Ca₂Rh₂In₇Sn in Cm, distant pair
functional: r2SCAN+rVV10
remark: doubtful: the cell, or its vacuum, may be too small for this result
pair interaction energy (negative = attractive): 0.113 eV